Calculated properties

r²SCAN predicts that an O atom (bonded to 3 In and 1 Zn; 3.10 Å from the defect) at an O vacancy holding one H (charge +1; as H on metal; the missing O was bonded to 1 In, 1 Ga and 1 Zn; nearest metals Ga at 1.5 Å, Zn at 2.4 Å, In at 3.3 Å, Zn at 3.4 Å and Zn at 3.4 Å) in amorphous InGaZnO4 of low density (5.24 g/cm³) (remark: such values missed their lab check; a learned potential made the glass) has a quadrupole coupling C_Q of ¹⁷O of 5.11 MHz and a field-gradient asymmetry η of 0.34.